Calculated properties

Crystal; Space group; Case; Theory; Lattice constant a [Å]; Lattice parameter b [Å]; Lattice parameter c [Å]; Density [g/cm^3]; Average nearest-neighbor distance ⟨dNN⟩ [Å]; Minimum first-shell distance around Ni [Å]
Ti3NiSi4; Pm, monoclinic; +1.5% biaxial strain in the (001) plane; PBEsol; 5.013; 3.929; 5.779; 4.736; 2.444; 2.291